Relaxed structures from a DFT study of a regular Al-O bond near the interface of Al2O3 on 4H-SiC(0001)

They can include metastable forms and reference structures, such as a clean host or a free molecule. Learned potentials proposed many of the starting structures, and made any amorphous part.

A reaction's end (Al50C75H6O81Si75), relaxed in HSE06:
287
Lattice="11.0974 0 0 -0.4268 11.0892 0 0.2194 0.2714 24.2736" pbc="T T T"
C 8.164 0.795 0.122
C 10.311 3.079 0.225
C 7.299 3.744 0.224
C 4.267 4.44 0.193
C 6.477 6.653 0.23
C 0.422 8.21 0.204
C 5.577 9.626 0.188
C 0.043 0.09 0.294
C 5.158 1.516 0.329
C 3.42 7.518 0.285
C 8.663 8.909 0.258
C 2.578 10.478 0.277
C 2.202 2.336 0.389
C 1.276 5.23 0.358
C 9.446 5.977 0.432
Si 6.473 0.264 0.808
Si 8.592 2.517 0.796
Si 4.728 6.193 0.773
Si 6.882 8.399 0.8
Si 0.443 1.839 0.89
Si 5.592 3.269 0.854
Si 7.718 5.446 0.912
Si 1.687 7.014 0.859
Si 3.909 9.21 0.909
Si 0.861 9.897 0.885
Si 8.986 10.679 0.858
Si 3.475 1.069 0.997
Si 2.619 4.056 1.012
Si 9.901 7.699 0.987
Si 10.691 4.737 1.052
C 6.453 0.296 2.733
C 8.583 2.519 2.733
C 4.72 6.225 2.714
C 6.889 8.436 2.723
C 3.455 1.056 2.841
C 0.472 1.801 2.787
C 5.585 3.267 2.761
C 7.716 5.468 2.799
C 1.732 6.964 2.774
C 9.865 7.703 2.848
C 3.875 9.205 2.786
C 0.897 9.923 2.782
C 9.005 10.665 2.761
C 2.599 4.024 2.858
C 10.701 4.738 2.888
Si 1.736 0.556 3.424
Si 9.85 1.3 3.401
Si 6.876 2.027 3.373
Si 3.894 2.788 3.442
Si 8.98 4.231 3.438
Si 5.999 4.995 3.393
Si 3.029 5.759 3.417
Si 8.143 7.202 3.411
Si 5.169 7.947 3.363
Si 2.17 8.688 3.412
Si 10.281 9.438 3.419
Si 7.299 10.161 3.381
Si 4.328 10.909 3.42
Si 0.891 3.509 3.467
Si 0.043 6.475 3.462
C 1.737 0.554 5.314
C 9.848 1.299 5.306
C 6.864 2.031 5.286
C 3.879 2.778 5.327
C 0.891 3.506 5.344
C 8.987 4.242 5.329
C 5.998 4.996 5.292
C 3.025 5.741 5.311
C 0.038 6.467 5.344
C 8.137 7.209 5.306
C 5.158 7.947 5.276
C 2.169 8.682 5.309
C 10.278 9.435 5.311
C 7.291 10.162 5.284
C 4.31 10.906 5.308
Si 6.442 0.305 5.921
Si 3.45 1.046 5.929
Si 0.457 1.781 5.947
Si 8.56 2.521 5.943
Si 5.59 3.271 5.925
Si 2.598 4.015 5.945
Si 7.704 5.484 5.926
Si 4.729 6.229 5.926
Si 1.747 6.958 5.949
Si 9.845 7.705 5.928
Si 6.858 8.444 5.92
Si 3.88 9.177 5.924
Si 0.89 9.915 5.929
Si 8.991 10.662 5.924
Si 10.701 4.736 5.952
C 6.431 0.304 7.81
C 3.445 1.043 7.81
C 0.458 1.778 7.834
C 8.552 2.524 7.843
C 5.585 3.274 7.811
C 2.591 4.012 7.833
C 10.697 4.73 7.838
C 7.705 5.49 7.809
C 4.723 6.228 7.817
C 1.744 6.943 7.837
C 9.844 7.7 7.813
C 6.85 8.448 7.814
C 3.871 9.178 7.821
C 0.89 9.904 7.811
C 8.987 10.659 7.816
Si 5.156 1.546 8.428
Si 2.177 2.281 8.443
Si 9.411 5.968 8.436
Si 6.429 6.721 8.447
Si 0.465 8.175 8.433
Si 8.558 8.932 8.438
Si 10.707 11.128 8.438
Si 8.125 0.791 8.458
Si 10.266 3.005 8.469
Si 7.276 3.783 8.47
Si 4.303 4.5 8.451
Si 1.298 5.222 8.489
Si 3.446 7.456 8.461
Si 5.571 9.677 8.466
Si 2.589 10.411 8.452
C 5.151 1.555 10.294
C 2.186 2.286 10.333
C 4.295 4.498 10.346
C 9.412 5.971 10.31
C 6.42 6.734 10.324
C 0.472 8.149 10.32
C 8.56 8.925 10.339
C 10.713 11.103 10.318
C 8.112 0.78 10.366
C 10.254 2.982 10.372
C 7.272 3.811 10.383
C 1.275 5.2 10.42
C 3.434 7.458 10.362
C 5.558 9.682 10.379
C 2.577 10.414 10.355
Si 9.851 7.683 10.831
Si 3.459 1.059 10.933
Si 0.485 1.743 10.904
Si 8.517 2.523 10.912
Si 4.731 6.227 10.943
Si 9 10.646 10.93
Si 6.385 0.323 10.985
Si 5.566 3.265 10.973
Si 2.6 4 10.968
Si 10.621 4.714 11.025
Si 7.712 5.57 11.027
Si 1.746 6.919 10.983
Si 6.834 8.444 10.99
Si 3.851 9.184 10.987
Si 0.881 9.861 10.958
H 0.63 1.643 12.354
H 4.708 6.205 12.437
O 6.192 0.45 12.629
O 3.562 1.116 12.594
O 8.342 2.513 12.558
O 5.516 3.14 12.626
O 2.732 4.011 12.638
O 10.337 4.733 12.625
O 7.812 5.859 12.628
O 1.852 6.894 12.646
O 9.877 7.688 12.584
O 6.858 8.404 12.594
O 3.73 9.302 12.642
O 0.851 9.588 12.595
O 9.125 10.623 12.562
H 10.303 6.87 12.92
Al 4.236 10.939 13.547
Al 6.818 2.247 13.637
Al 7.87 7.403 13.592
Al 3.712 2.744 13.686
Al 2.094 8.516 13.696
Al 9.635 0.804 13.83
Al 9.329 3.751 13.757
Al 10.343 9.324 13.789
O 10.436 2.345 13.888
Al 2.65 5.457 13.934
O 10.592 10.98 14.462
O 7.997 0.966 14.573
O 4.983 1.723 14.601
O 7.664 3.743 14.582
O 8.763 8.76 14.556
O 2.729 10.273 14.621
O 2.088 1.922 14.699
O 3.951 4.327 14.742
O 3 7.12 14.73
O 0.589 8.613 14.818
O 1.353 4.699 14.903
Al 1.606 0.18 14.966
Al 0.601 2.983 15
O 5.227 10.358 15.106
H 10.296 6.678 15.236
O 7.479 6.76 15.216
O 10.125 4.189 15.386
Al 7.522 5.079 15.772
Al 6.708 11.136 15.759
Al 0.14 5.589 15.905
Al 3.888 9.607 16.064
Al 8.226 8.349 16.222
Al 4.779 1.357 16.303
Al 4.376 4.344 16.44
O 11.092 2.257 16.549
Al 2.989 7.158 16.506
O 0.719 10.803 16.645
Al 0.49 8.504 16.651
O 6.459 1.387 16.838
O 6.168 4.31 16.762
O 2.381 8.887 16.808
O 1.216 6.786 16.883
O 4.611 8.015 16.856
O 7.443 9.993 16.857
O 8.711 5.155 17.124
O 9.787 8.47 17.122
O 3.594 11.075 17.062
O 4.064 2.733 17.152
Al 9.966 3.622 17.16
O 3.339 5.523 17.285
O 0.22 4.718 17.607
Al 0.326 1.027 17.737
Al 6.918 2.89 17.737
O 7.353 7.476 17.698
Al 2.001 10.448 17.856
O 8.647 2.671 17.967
Al 5.707 7.821 18.234
Al 1.747 5.35 18.265
Al 8.7 6.462 18.304
O 1.99 1.071 18.461
O 9.689 11.102 18.51
Al 3.308 2.187 18.644
O 0.641 9.067 18.597
Al 7.225 10.326 18.652
Al 9.936 9.124 18.925
O 5.627 9.523 18.893
O 10.82 2.316 19.12
O 2.364 3.624 19.159
Al 9.241 1.447 19.32
O 2.777 9.956 19.337
O 7.488 0.854 19.427
O 6.222 3.478 19.363
O 9.854 7.253 19.378
O 4.665 1.223 19.504
O 5.431 6.486 19.522
O 8.23 9.288 19.613
O 8.204 5.494 19.716
O 1.685 6.472 19.686
Al 4.366 10.493 19.666
Al 1.821 8.413 19.834
Al 6.544 5.145 19.939
Al 1.036 2.865 20.072
Al 5.88 2.135 20.514
O 3.409 8.111 20.629
Al 9.46 6.307 20.885
O 10.236 9.726 21
O 1.538 1.407 21.08
Al 4.461 6.879 21.058
O 9.62 1.192 21.19
O 0.642 4.185 21.164
Al 1.499 5.814 21.396
Al 8.537 9.197 21.399
O 4.528 10.333 21.439
Al 11.161 0.315 21.496
O 1.398 9.087 21.514
O 4.405 2.598 21.62
O 3.428 5.481 21.608
O 11.025 6.854 21.732
O 8.298 7.4 21.683
O 7.189 2.345 21.8
O 6.483 5.163 21.769
O 5.745 7.879 21.871
O 9.245 4.703 22.022
Al 3.051 9.328 22.033
O 7.274 10.372 21.95
Al 2.978 1.453 22.155
Al 8.268 0.951 22.364
Al 7.668 3.967 22.529
Al -0.006 8.558 22.504
Al 5.764 9.601 22.491
Al 3.913 4.091 22.641
Al 6.917 6.798 22.57
Al 10.836 4.215 22.727
O 9.34 9.137 23.136
O 2.77 10.97 23.054
O 0.374 0.347 23.156
O 2.611 2.823 23.213
O 1.23 5.25 23.215
O 3.547 8.076 23.154
H 5.35 1.783 23.51
H 9.716 6.294 23.617
